First-principles data

| compound | system | method | remark | result |
|---|---|---|---|---|
| In2O3 (amorphous) | metal with a share of the trapped electrons at an O vacancy (charge 0) | LAK ΔSCF on r2SCAN geometries | not checked against measurements; a learned potential made the glass; most sites may ionize in a larger cell; some sites aren't minima in HSE06; some sites include a lasting rearrangement of the glass | mean In 3d core-level binding-energy shift over the 6 sites bonded to 5 O (relative to the In mean in the defect-free film) -0.23 eV |
| amorphous InGaZnO4 of low density (4.75 g/cm³) | In atom (neighbours O at 2.08, 2.08, 2.12, 2.24, 2.28 and 2.39 Å; nearest metal Ga at 3.01 Å), defect-free, quenched sample 2 | r2SCAN ΔSCF | not checked against measurements; a learned potential made the glass | ΔEB(In 3d) with respect to the pristine-film In average -0.51 eV |
| In-Ga-Zn oxide (amorphous, 10:1:1 metal atomic ratio) | In atom (with a share of the trapped electrons; neighbours O at 2.15, 2.17, 2.24 and 2.28 Å; nearest metal In at 3.05 Å; 2.03 Å from the defect) at an O vacancy (charge 0; the missing O was bonded to 4 In; nearest metals In at 2.0 Å, In at 2.0 Å, In at 2.5 Å, In at 3.0 Å and Zn at 3.4 Å) | HSE06 ΔSCF on r2SCAN geometries | not checked against measurements; a learned potential made the glass; it may ionize in a larger cell | ΔEB(In 3d) with respect to the pristine-film In average -0.64 eV |
| a-InGaO (In:Ga = 2:1) | In atom (neighbours O at 2.09, 2.13, 2.15 and 2.15 Å; H at 1.83 Å; nearest metal Ga at 3.25 Å; 1.83 Å from the defect) at an O vacancy holding one H (charge +1; as H on metal; the missing O was bonded to 2 In and 1 Ga; nearest metals Ga at 1.9 Å, In at 2.0 Å, In at 2.1 Å, Ga at 3.4 Å and In at 3.6 Å) | HSE06 ΔSCF on r2SCAN geometries | not checked against measurements; a learned potential made the glass; without the cell's charged background, about 0.2 eV higher per unit of positive charge | ΔEB(In 3d) with respect to the pristine-film In average 0.10 eV |
| a-Al2O3-coated a-In3GaZn2O8 | In atom (bonded to 5 O at 2.01 to 2.30 Å; 6.2 Å into the amorphous In3GaZn2O8 from the interface) in a stack | r2SCAN ΔSCF on HSE06 geometries | atoms' shifts narrowly missed their lab check; one small model of the interface | In 3d binding energy shift relative to the average inside the amorphous In3GaZn2O8 0.20 eV |
| In-Ga-Zn oxide (amorphous, 4:2:3 metal atomic ratio) | In atom (neighbours O at 2.11, 2.14, 2.21, 2.23, 2.24 and 2.26 Å; nearest metal Zn at 2.93 Å), defect-free, quenched sample 2 | r2SCAN ΔSCF | not checked against measurements; a learned potential made the glass | ΔEB(In 3d) with respect to the pristine-film In average -0.21 eV |
| a-InGaO (In:Ga = 3:1) | In atom (neighbours O at 2.15, 2.16, 2.18, 2.22, 2.22 and 2.27 Å; nearest metal In at 3.25 Å; 2.56 Å from the defect) at interstitial H (charge +1; as a hydroxyl; nearest metals In at 2.5 Å, In at 2.6 Å, In at 2.8 Å, In at 2.9 Å and In at 2.9 Å) | HSE06 ΔSCF on r2SCAN geometries | not checked against measurements; a learned potential made the glass; without the cell's charged background, about 0.2 eV higher per unit of positive charge | ΔEB(In 3d) with respect to the pristine-film In average 0.25 eV |
| In-Ga-Zn oxide (amorphous, 2:2:1 metal atomic ratio) | In atom (with a share of the trapped electrons; neighbours O at 2.19, 2.28, 2.39 and 2.47 Å; nearest metal In at 2.80 Å; 2.52 Å from the defect) at interstitial H (charge -1; as a hydroxyl; nearest metals Zn at 2.2 Å, In at 2.5 Å, In at 2.6 Å, Ga at 2.7 Å and Zn at 2.7 Å) | r2SCAN ΔSCF | not checked against measurements; a learned potential made the glass; metals trap two of the electrons, and in HSE06 such forms are almost never as stable as charge +1; includes a lasting rearrangement of the glass; without the cell's charged background, about 0.2 eV higher per unit of positive charge | ΔEB(In 3d) with respect to the pristine-film In average 0.02 eV |
| a-InGaO (In:Ga = 1:5) | In atom (neighbours O at 2.13, 2.13, 2.18, 2.20, 2.21 and 2.64 Å; nearest metal Ga at 3.04 Å), defect-free, quenched sample 2 | HSE06 ΔSCF on r2SCAN geometries | not checked against measurements; a learned potential made the glass | ΔEB(In 3d) with respect to the pristine-film In average 0.39 eV |
| In-Ga-Zn oxide (amorphous, 4:1:1 metal atomic ratio) | In atom (with a share of the trapped electrons; neighbours O at 2.06, 2.20, 2.25 and 2.38 Å; nearest metal In at 2.92 Å; 1.62 Å from the defect) at an O vacancy holding one H (charge -1; as H on metal; the missing O was bonded to 3 In and 1 Ga; nearest metals In at 1.6 Å, In at 1.7 Å, In at 2.5 Å, In at 3.3 Å and In at 3.4 Å) | LAK ΔSCF on r2SCAN geometries | not checked against measurements; a learned potential made the glass; it may ionize in a larger cell; metals trap two of the electrons, and in HSE06 such forms are almost never as stable as charge +1; without the cell's charged background, about 0.2 eV higher per unit of positive charge | ΔEB(In 3d) with respect to the pristine-film In average -0.82 eV |
| amorphous In-Ga-Zn oxide (In:Ga:Zn = 3:2:1) | In atom (with a share of the trapped electrons; neighbours O at 2.13, 2.17 and 2.18 Å; nearest metal In at 2.87 Å; 2.81 Å from the defect) at interstitial H (charge -1; as a hydroxyl; nearest metals Zn at 2.5 Å, Ga at 2.5 Å, In at 2.7 Å, In at 2.8 Å and Ga at 3.0 Å) | LAK ΔSCF on r2SCAN geometries | not checked against measurements; a learned potential made the glass; metals trap two of the electrons, and in HSE06 such forms are almost never as stable as charge +1; without the cell's charged background, about 0.2 eV higher per unit of positive charge | ΔEB(In 3d) with respect to the pristine-film In average -0.02 eV |
| amorphous In-Ga oxide (In:Ga = 1:1) | In atom (with a share of the trapped electrons; neighbours O at 2.16, 2.17 and 2.32 Å; nearest metal In at 2.93 Å; 1.85 Å from the defect) at an O vacancy (charge 0; the missing O was bonded to 2 In and 1 Ga; nearest metals In at 1.8 Å, In at 2.3 Å, Ga at 3.0 Å, Ga at 3.1 Å and Ga at 3.3 Å) | HSE06 ΔSCF on r2SCAN geometries | not checked against measurements; a learned potential made the glass | ΔEB(In 3d) with respect to the pristine-film In average -0.51 eV |
| amorphous In-Ga-Zn oxide (In:Ga:Zn = 2:1:1) | In atom (with a share of the trapped electrons; neighbours O at 2.05, 2.13, 2.23 and 2.33 Å; nearest metal In at 2.72 Å; 5.37 Å from the defect) at interstitial H (charge -1; as a hydroxyl; nearest metals Zn at 2.5 Å, Zn at 2.6 Å, Ga at 2.7 Å, In at 2.8 Å and Ga at 3.0 Å) | r2SCAN ΔSCF | not checked against measurements; a learned potential made the glass; the structure isn't a minimum in HSE06; metals trap two of the electrons, and in HSE06 such forms are almost never as stable as charge +1; includes a lasting rearrangement of the glass; without the cell's charged background, about 0.2 eV higher per unit of positive charge | ΔEB(In 3d) with respect to the pristine-film In average -0.20 eV |
| In-Ga-Zn oxide (amorphous, 2:1:2 metal atomic ratio) | In atom (neighbours O at 2.08, 2.12, 2.14, 2.21 and 2.28 Å; nearest metal Zn at 3.05 Å; 3.85 Å from the defect) at interstitial H (charge +1; as a hydroxyl; nearest metals Ga at 2.3 Å, Zn at 2.4 Å, Ga at 2.5 Å, Ga at 2.9 Å and In at 3.3 Å) | r2SCAN ΔSCF | not checked against measurements; a learned potential made the glass; includes a lasting rearrangement of the glass; without the cell's charged background, about 0.2 eV higher per unit of positive charge | ΔEB(In 3d) with respect to the pristine-film In average 0.25 eV |